First-principles data

According to RPBE, the Ag7Cd(111) surface (Fm-3m, no. 225) (remark: relaxed again to a volume 8% larger than its try's) has an adsorption energy of S by RPBE of -0.327 eV.
According to RPBE, the Ti2NbPd(100) surface (Fm-3m, no. 225) (slab: large) has an adsorption energy of S by RPBE of -3.639 eV.
According to RPBE, the PdGa(100) surface (P2_13, no. 198) has an adsorption energy of S by RPBE of -0.39 eV.
At the RPBE level, the HfCuAl(110) surface (Amm2, no. 38) (slab: large) shows an adsorption energy of S by RPBE of -2.92 eV.
At the RPBE level, the SrHf3N4(01-18) surface (R-3m, no. 166) (slab: large) shows an adsorption energy of S by RPBE of -1.78 eV.
According to RPBE, the CaPtSi3(100) surface (I4mm, no. 107) has an adsorption energy of S by RPBE of -1.67 eV.
According to RPBE, the ScMoB4(001) surface (Immm, no. 71) (slab: large) has an adsorption energy of S by RPBE of -3.38 eV.
According to RPBE, WNi6Al (P4/mmm, no. 123) has an adsorption energy of S by RPBE of -2.32 eV.
According to RPBE, the (100) surface of B2 ScAg (Pm-3m) (slab: large) has an adsorption energy of S by RPBE of -3.71 eV.
According to RPBE, the (001) surface of DyNiGe2 (Cmcm) (slab: large) has an adsorption energy of S by RPBE of -1.43 eV.
At the RPBE level, half-Heusler MgCuSn (remark: −1.20 eV on another face) shows an adsorption energy of S by RPBE of -1.83 eV.
According to RPBE, ScPd2Sn2 (Pmmn) (remark: −1.54 eV and −1.49 eV on other faces) has an adsorption energy of S by RPBE of -2.06 eV.
At the RPBE level, the (131) surface of Sc5Al (Cmmm) (slab: large) shows an adsorption energy of S by RPBE of -3.28 eV.
According to RPBE, the (100) surface of Hf2Te (C2/m) (slab: large) has an adsorption energy of S by RPBE of -3.03 eV.
According to RPBE, the Hf5NiSn3(11-22) surface (P6_3/mcm, no. 193) (slab: large) has an adsorption energy of S by RPBE of -3.103 eV.
At the RPBE level, Pd8ZnSb2 (R-3c, no. 167) (slab: large) (remark: −1.11 eV and −1.35 eV on other faces) shows an adsorption energy of S by RPBE of -1.333 eV.
According to RPBE, the Hf3Tc2Ni(110) surface (P4/mmm, no. 123) (slab: large) has an adsorption energy of S by RPBE of -2.88 eV.
At the RPBE level, the Cu3As(001) surface (Pmmn, no. 59) (slab: large) shows an adsorption energy of S by RPBE of -0.76 eV.
At the RPBE level, Pt3Ge2 (Pnma) (remark: −0.13 eV on another face) shows an adsorption energy of S by RPBE of -0.426 eV.
According to RPBE, the (101) surface of L10 MnPd (P4/mmm) (slab: large) has an adsorption energy of S by RPBE of -1.64 eV.
At the RPBE level, the (100) surface of BaPd2SnSb (P21/m) (slab: large) shows an adsorption energy of S by RPBE of -1.43 eV.
According to RPBE, the (10-2) surface of Pt5Se4 (P21/c) (slab: large) has an adsorption energy of S by RPBE of -0.04 eV.
At the RPBE level, the (10-10) surface of GdIr3B2 (P6/mmm) (slab: large) (remark: relaxed again to a c axis 7% longer than its try's) shows an adsorption energy of S by RPBE of -2.88 eV.
According to RPBE, YPd2In2 (P2_1/m, no. 11) (remark: −2.39 eV on another face) has an adsorption energy of S by RPBE of -2.619 eV.